[DFT (PBEsol)] ordered Ta0.5Nb0.5Ru3 (space group P4/mmm): N(E) within ~0.2 eV of E_F = 1.095 states/eV per atom
[PW91] V2Nb4C3 (space group P-3m1) (remark: doubtful): N(E) within ~0.2 eV of E_F = 0.546 states/eV per atom
[PBE+rVV10L] antimony (space group Im-3m): N(E) within ~0.2 eV of E_F = 0.592 states/eV per atom, mean Fermi speed = 14.75 10⁵ m/s
[DFT (PBEsol)] YFe2Si2 (space group I4/mmm): N(E) within ~0.2 eV of E_F = 0.889 states/eV per atom, shear modulus (VRH average) = 87.50 GPa, VRH-averaged elastic modulus E = 220.8 GPa, elastic modulus C11 = 265.0 GPa, elastic modulus C12 = 93.39 GPa, elastic modulus C13 = 111.4 GPa
[DFT (PBE)] Ru2GeSi (space group P4/mmm), +1% biaxial strain in the (110) plane: N(E) within ~0.2 eV of E_F = 0.175 states/eV per atom, ΔE vs. the undeformed cell = 2.658 meV per atom, average in-plane normal stress (+ tensile, − compressive) = 3.017 GPa
[DFT (PBE)] IrPt2NiAl4 (space group Pmm2), at the lattice parameters of IrCo2NiAl4: N(E) within ~0.2 eV of E_F = 0.335 states/eV per atom
[DFT (PBEsol)] tungsten mononitride (space group P63mc), biaxial ε_∥ = -1.2%, (0001) plane: N(E) within ~0.2 eV of E_F = 0.650 states/eV per atom, mean Fermi speed = 4.125 10⁵ m/s, ΔE vs. the undeformed cell = 5.151 meV per atom, average in-plane normal stress (+ tensile, − compressive) = -5.833 GPa
[r²SCAN+D3(BJ)] 1T-iridium ditelluride, biaxial ε_∥ = -0.75%, (11-20) plane: N(E) within ~0.2 eV of E_F = 0.538 states/eV per atom, mean Fermi speed = 6.091 10⁵ m/s, ΔE vs. the undeformed cell = 0.751 meV per atom, average in-plane normal stress (+ tensile, − compressive) = -0.718 GPa
[AM05] orthorhombic platinum silicide, biaxial ε_∥ = +1.5%, (001) plane: N(E) within ~0.2 eV of E_F = 0.239 states/eV per atom
[DFT-LDA] B1 gallium arsenide: N(E) within ~0.2 eV of E_F = 0.579 states/eV per atom, mean Fermi speed = 9.464 10⁵ m/s
[r2SCAN meta-GGA] Ta2Nb3As5 (space group C2/m), at 9 GPa: N(E) within ~0.2 eV of E_F = 0.529 states/eV per atom
[TPSS] MoAg (space group P-6m2): N(E) within ~0.2 eV of E_F = 0.724 states/eV per atom, mean Fermi speed = 6.018 10⁵ m/s
[DFT-LDA] B2 NiMn (space group Pm-3m), +1.5% [001]/[110] shear strain: N(E) within ~0.2 eV of E_F = 1.086 states/eV per atom, near-E_F spin polarization = -32.63 %, maximum local spin moment = 3.207 μB, ΔE vs. the undeformed cell = 0.974 meV per atom, σ_shear = 1.817 GPa
[DFT (PBEsol)] Au3Ga3S2Se4, 2D sheet: N(E) within ~0.2 eV of E_F = 0.455 states/eV per atom
[DFT (PBEsol)] PtTl4 (space group Im-3m), at 1 GPa: N(E) within ~0.2 eV of E_F = 0.600 states/eV per atom
[DFT (PBE)] Ti3Mo4 (space group C2/m): N(E) within ~0.2 eV of E_F = 1.136 states/eV per atom
[DFT (PBE)] Ti6GaPb (space group P-6m2), +1% uniaxial strain along [11-20] (remark: doubtful): N(E) within ~0.2 eV of E_F = 0.891 states/eV per atom
[r2SCAN meta-GGA] SrTl (space group Pm-3m): N(E) within ~0.2 eV of E_F = 0.548 states/eV per atom, mean Fermi speed = 8.401 10⁵ m/s
[r2SCAN meta-GGA] TaNbCN (space group P4/mmm), +2.4% (001) biaxial strain, out-of-plane dimension fixed: N(E) within ~0.2 eV of E_F = 0.410 states/eV per atom, mean Fermi speed = 8.695 10⁵ m/s, ΔE vs. the undeformed cell = 30.72 meV per atom, average in-plane normal stress (+ tensile, − compressive) = 17.79 GPa
[PBEsol+SOC] TaWMo2 (space group P2/m): N(E) within ~0.2 eV of E_F = 0.410 states/eV per atom, mean Fermi speed = 7.173 10⁵ m/s
[DFT (PBEsol)] TiVGe4 (space group F222): N(E) within ~0.2 eV of E_F = 0.421 states/eV per atom
[DFT (PBEsol)] NbSi4C5 (space group P3m1): N(E) within ~0.2 eV of E_F = 0.242 states/eV per atom
[SCAN] NiAgCu4 (space group Cm): N(E) within ~0.2 eV of E_F = 0.400 states/eV per atom
[DFT (PBEsol)] manganese germanium nitride (space group P3m1) (remark: not the ground state): N(E) within ~0.2 eV of E_F = 0.498 states/eV per atom, mean Fermi speed = 2.625 10⁵ m/s, near-E_F spin polarization = -43.55 %, maximum local spin moment = 2.266 μB [expt.: MnGeN2 (Pna21): ordered moment 3.5 μB (for Mn, 298 K)]
[DFT (PBE)] HfTaC2 (space group P4/mmm): N(E) within ~0.2 eV of E_F = 0.267 states/eV per atom, mean Fermi speed = 8.020 10⁵ m/s
[DFT (PBEsol)] NbTa3Si4 (space group Pmmm): N(E) within ~0.2 eV of E_F = 0.412 states/eV per atom
[r²SCAN+rVV10] BaCuZrO4 (space group I4mm), at 8 gigapascals (remark: doubtful): N(E) within ~0.2 eV of E_F = 0.091 states/eV per atom
[DFT (PBE)] NiCu3Al4 (space group P4/mmm), biaxial ε_∥ = -1.5%, (110) plane: N(E) within ~0.2 eV of E_F = 0.214 states/eV per atom
[DFT-LDA] CoAg (space group P3m1), -1.5% (0001) biaxial strain, out-of-plane dimension fixed: N(E) within ~0.2 eV of E_F = 0.613 states/eV per atom, mean Fermi speed = 4.535 10⁵ m/s, near-E_F spin polarization = -47.75 %, maximum local spin moment = 1.623 μB
[DFT (PBE)] TiNbCSi (space group R3m): N(E) within ~0.2 eV of E_F = 0.616 states/eV per atom, mean Fermi speed = 4.063 10⁵ m/s
[DFT (PBEsol)] PbCdTe2 (space group R-3m), +1% biaxial strain in the (11-20) plane: N(E) within ~0.2 eV of E_F = 0.136 states/eV per atom, ΔE vs. the undeformed cell = 1.290 meV per atom, average in-plane normal stress (+ tensile, − compressive) = 0.742 GPa
[DFT (PBE)] RuNiCuAl2 (space group I4mm), on the lattice of RuNiAgAl2: N(E) within ~0.2 eV of E_F = 0.568 states/eV per atom